{"compound": "Al₂GaMn", "space_group": "P4₂/mnm", "method": "MVS", "net magnetic moment [μB/atom]": 0.2}
{"compound": "Ta2Re3W2", "space_group": "Cm", "method": "r2SCAN+SOC", "density of states within about 0.4 eV of the Fermi level [states/eV per atom]": 0.533}
{"compound": "La3Ni4Si2", "space_group": "C2/m", "system": "(010) surface, 4.0 Å film", "method": "PBEsol", "surface energy [J/m2]": 1.4}
{"compound": "AlGa₂Ir₃", "space_group": "P4/mmm", "method": "PBEsol", "remark": "doubtful: the average over energy may be far from the value at the Fermi level itself, and can even change the other way", "density of states within about 0.4 eV of the Fermi level [states/eV per atom]": 0.389}
{"compound": "ordered Mg₀.₈Zn₀.₂Y(110) surface", "space_group": "P4/mmm", "system": "10.3-Å-thick slab", "method": "HSE06", "density of states within about 0.2 eV of the Fermi level [states/eV per atom]": 1.018}
{"compound": "K2MnGeF6", "space_group": "R-3", "system": "In substituting for Ge, 1 in 4", "method": "PBEsol+DMFT", "largest lasting moment of a d shell in the paramagnet [μB]": 4.898, "largest instantaneous moment of a d shell [μB]": 4.908}
{"compound": "MgPt₈", "space_group": "I4/mmm", "system": "silver atom occupying a platinum lattice site (next to 1 Mg and 11 Pt), 1/24 substitution", "method": "HSE06", "remark": "doubtful: it includes the strain energy of another functional's geometry", "substitution energy [eV]": 0.5}
{"compound": "Al₂N₆ScY₃", "space_group": "C2/m", "method": "r2SCAN", "transverse speed of sound in a polycrystal [km/s]": 4.533, "elastic Debye temperature [K]": 647.4}
{"compound": "Au₆Mg₂Pd(010) surface", "space_group": "C2/m", "system": "7.9-Å-thick slab", "method": "vdW-DF3-opt1", "remark": "doubtful", "density of states within about 0.2 eV of the Fermi level [states/eV per atom]": 0.350}
{"compound": "Cd₃Mg₃O₈Zn₂", "space_group": "Amm2", "system": "neutral zinc-on-magnesium antisite (site 2 of 3), 32-atom supercell, elemental reference states", "method": "PBEsol+D3(BJ)", "remark": "doubtful: it includes the strain energy of another functional's geometry", "formation energy [eV]": 2.8}
{"compound": "BaO₆PbZr₂", "space_group": "Imm2", "method": "HSE06", "density [g/cm³]": 7.046, "mean distance to the nearest neighbour [Å]": 2.160, "lattice constant a [Å]": 5.905, "lattice constant b [Å]": 8.322, "lattice constant c [Å]": 5.975, "mean distance from Zr to its 6 nearest neighbours [Å]": 2.103}
{"compound": "CrFe₅Ni₆(100) surface", "space_group": "C2/m", "system": "6.1-Å-thick slab", "method": "BEEF-vdW", "remark": "doubtful", "net magnetic moment [μB/atom]": 1.1}
{"compound": "BiHf₆HgPb", "space_group": "P6̄", "method": "PET-OMAD-S (machine-learned potential)", "transverse speed of sound in a polycrystal [km/s]": 1.604, "elastic Debye temperature [K]": 191.9}
{"compound": "Cu₃MgO₄", "space_group": "Pm3̄m", "method": "RPA@r2SCAN", "remark": "doubtful: the cell and its end members may not have kept one structure", "energy of mixing from MgO and CuO in the Fm-3m structure [meV/atom]": -2.428}
{"compound": "InBi", "space_group": "P4/nmm", "method": "HSEsol", "density of states within about 0.4 eV of the Fermi level [states/eV per atom]": 0.282}
{"compound": "CaF₆InV", "space_group": "P312", "system": "neutral oxygen in an interstitial position, simulation box of 27 atoms", "method": "r2SCAN", "net spin moment of the cell [μB]": 4, "largest spin moment on one atom [μB]": 1.507}
{"compound": "Al₈NiY₂", "space_group": "P4/mmm", "system": "neutral aluminum monovacancy (site 3 of 3), simulation box of 33 atoms", "method": "r2SCAN", "density of states within about 0.4 eV of the Fermi level [states/eV per atom]": 0.296}
{"compound": "AlAuHf", "space_group": "F4̄3m", "system": "neutral hafnium-on-aluminum antisite, simulation box of 48 atoms", "method": "WC", "net spin moment of the cell [μB]": 1, "largest spin moment on one atom [μB]": 0.449}
{"compound": "Pb₅Se₈Sn", "space_group": "C2/m", "method": "rVV10", "formation energy [eV/atom]": -0.4}
{"compound": "AuGeLa(112̄0) surface", "space_group": "P6̄m2", "system": "8.8-Å-thick slab", "method": "r2SCAN", "surface energy [J/m2]": 1.2}
{"compound": "Hf3Ta2S2Se8", "space_group": "Cm", "system": "neutral Hf vacancy (site 3 of 3), 30-atom cell, from the pure elements", "method": "r2SCAN+D3(BJ)", "formation energy [eV]": 5.6}
{"compound": "ordered CdS₀.₇₅Se₀.₂₅", "space_group": "Pmn2₁", "system": "aluminum atom occupying a cadmium lattice site (site 1 of 3), 1/16 substitution", "method": "r2SCAN", "lattice constant a [Å]": 8.387, "lattice constant b [Å]": 7.251, "lattice constant c [Å]": 6.868, "mean distance from the doped site to its 4 nearest neighbours [Å]": 2.331, "change in volume per atom [%]": -0.433}
{"compound": "I₂Se₂Zr", "space_group": "C2/m", "system": "isolated sheet, thickness of 4 layers", "method": "LDA", "calculated band gap [eV]": 1.1}
{"compound": "AlCuHfIr", "space_group": "F4̄3m", "system": "zirconium atom occupying a hafnium lattice site, 1/8 substitution", "method": "r2SCAN", "density of states within about 0.4 eV of the Fermi level [states/eV per atom]": 0.539}
{"compound": "CdS₃Se₃Zn₅", "space_group": "Cm", "system": "neutral selenium monovacancy (site 2 of 3), 36-atom supercell, elemental reference states", "method": "r2SCAN", "formation energy [eV]": 4.1}
{"compound": "Ga₈MnZn₄", "space_group": "Immm", "method": "r2SCAN", "density [g/cm³]": 6.934, "mean distance to the nearest neighbour [Å]": 2.671, "lattice constant a [Å]": 7.253, "lattice constant b [Å]": 7.499, "lattice constant c [Å]": 7.698, "mean distance from Ga to its 11 nearest neighbours [Å]": 2.804}
{"compound": "Pb₅SSe₃Te(010) surface", "space_group": "Cm", "system": "4.3-Å-thick slab", "method": "PET-OMAD-S (machine-learned potential)", "surface energy [J/m2]": 0.3}
{"compound": "Co₃Si", "space_group": "P6₃/mmc", "system": "titanium atom occupying a silicon lattice site, 1/6 substitution", "method": "mBEEF", "substitution energy [eV]": 0.4}
{"compound": "V3Ir", "space_group": "Fm-3m", "system": "(110) surface, 10.5 Å film", "method": "r2SCAN+rVV10", "surface energy [J/m2]": 3.3}
{"compound": "PtSe₈Sn₂Ta", "space_group": "Pm", "system": "neutral selenium monovacancy (site 6 of 8), simulation box of 36 atoms", "method": "HISS", "density of states within about 0.4 eV of the Fermi level [states/eV per atom]": 0.153}
{"compound": "pilsenite (Bi4Te3)", "space_group": "R-3m", "method": "AM05", "calculated gap between filled and empty levels [eV]": 0.000}
{"compound": "Au₄Rh(101) surface", "space_group": "I4/m", "system": "10.2-Å-thick slab", "method": "HSEsol", "work function [eV]": 5.4}